DFT results

At the RPBE level, a Ga dangling bond back-bonded to three N atoms near the interface of Si<sub>3</sub>N<sub>4</sub> on the polar faces of GaN (0.6 Å into the GaN from interface 1, the Ga face, (0001), of GaN against Si3N4, total charge 0, reaction: Ga• + H2 → Ga-H + H) (remark: one path at one site in one model; a route with other bond changes is lower; the released atom ends up bonded, not free; an end point may not be fully relaxed; not checked against measurements) shows an energy of the transition state relative to the neutral dangling bond alone and H2 in the gas of 1.75 eV.